Calculated properties

Ta2Ni3Rh (Amm2)
functional: r2SCAN
remark: doubtful: the cell and its end members may not have kept one structure
energy of mixing from TaRh2 and TaNi2 in the Immm structure: -11.09 meV/atom